According to DFT (r2SCAN), CaPr2Ni2 [P4/mbm] has an average volume per atom of 24 Å^3/atom.